Simulation summary

Crystal	Space group	System	Functional	Remark	Result
γ-silicon nitride	Fd3̄m	-	r²SCAN	doubtful	hole mass (harmonic mean over directions) 0.752 m_e
GaIn₃O₆	R3	-	PBEsol	-	volume 11.9 Å³ per atom
Ca2Ni6P5	I4/mmm	-	revPBE	-	calculated band gap 0.00 eV
hexagonal yttrium disilicide	-	(0001) biaxial strain, ε = +2%	PET-OMAD-S (machine-learned potential)	-	lowest optical phonon at the zone centre (negative if imaginary) 167.7 cm⁻¹